DFT results

According to r²SCAN, hafnium interstitial migration in WN [Pm-3m] (remark: not checked against measurements; a lower path may be missing) has a barrier to long-range 3D migration of 6.30 eV and a dissolution energy of Hf at the rate-limiting saddle point (reference: bulk hafnium) of 5.03 eV.

According to r2SCAN + T-matrix and Boltzmann transport, Y_{In} in bixbyite In₂O₃ (C2-symmetric In site, charge +2, no free-carrier scattering, 1e20 defects/cm³) (remark: this method missed its lab check on dopants that give free carriers) has a mean phonon-defect scattering rate at 0.5 THz (mass perturbation only) of 0.00079 ns⁻¹, a mean phonon-defect scattering rate at 1 THz (mass perturbation only) of 0.013 ns⁻¹, a mean phonon-defect scattering rate at 1.5 THz (mass perturbation only) of 0.066 ns⁻¹, a mean phonon-defect scattering rate at 2 THz (mass perturbation only) of 0.22 ns⁻¹, a mean phonon-defect scattering rate at 3 THz (mass perturbation only) of 1.5 ns⁻¹ and a mean phonon-defect scattering rate at 4 THz (mass perturbation only) of 6.0 ns⁻¹.

At the PBEsol on HSE06 geometries level, Co_{Ti} in tetragonal SrTiO₃ [I4/mcm] (charge -1, spin 2, about C1 symmetry, nucleus: Ti with 6 O at 1.88 to 2.05 Å, 3.89 Å from the atom with the most spin) (remark: the ground state is unsure; some of the distortion may be the host's own) shows a ∫(ρ↑ − ρ↓) dV over the atom's Voronoi cell of 0.015 electrons.

At the rev-vdW-DF2//r2SCAN+rVV10 level, the ligand transfer F* + SiHCl3 → Cl* + SiHFCl2, which hands Cl to a top Zn atom (originally bonded to 4 F and 1 O) on fluorinated wurtzite ZnO(10-10), with 11.9 F per nm² (1.34 nm² cell) (remark: not checked against measurements; the surface is metastable, as it has a lower form) shows a ΔE of the deepest bound state found vs. the separated reactants of -1.38 eV.

At the harmonic transition-state theory on rev-vdW-DF2 level, the dissociation of adsorbed Co(CH₂CHCH₂)(CO)₃ into adsorbed Co(CH₂CHCH₂)(CO)₂ and CO on mixed Co/Si-terminated CoSi(100) precovered with 20.5 cobalt atoms per nm² (1.56 nm² cell) (remark: this method missed its lab check on clean surfaces' barriers; an adsorbed state may be short-lived; it may split as it lands; the barrier may be far too high, as the top wasn't joined to the reactant; no saddle, as the path falls straight to the products; may be too fast, as any rise to the separated fragments isn't counted) shows a log10 of the forward rate constant in s⁻¹ at 200 °C of 9.4, a log10 of the forward rate constant in s⁻¹ at 300 °C of 10.1 and a log10 of the forward rate constant in s⁻¹ at 400 °C of 10.6.

At the r2SCAN+rVV10 level, initially bare amorphous InGaZnO4, after adsorbing 7.7 HBr per nm² (1.16 nm² cell) (remark: a rebuilt layer, which a real surface needn't reach; from a provisional projection; one patch of a glass that a learned potential made) shows a mean ICOHP per Br–In bond, added Br with 1 In neighbours of -5.18 eV and a mean Br-In bond order (ICOBI) for added Br bonded to 1 In of 0.80.

According to RPBE on rescaled rev-vdW-DF2 geometries, In in place of one Ni atom 1.7 Å below the ferromagnetic Ni(100) surface (remark: the same calculation in rev-vdW-DF2 missed its lab check on pure metals) has a reaction energy for substituting In for Ni, consuming InH₃(g) and releasing 3/2 H₂(g) and ferromagnetic Ni(s) of -1.30 eV and an energy of segregation from the corresponding site 5.2 Å deep to this site (negative if favorable) of 0.10 eV.

At the r²SCAN level, N on Si's site at the coherent twin boundary on (111) in Si [Fd-3m] (charge 0, with its carrier, as in a heavily doped crystal) (remark: not checked against measurements) shows an E_seg at the site nearest the fault plane, negative for binding of 0.015 eV and a segregation energy at the lowest-energy site near the fault (negative = bound) of -0.069 eV.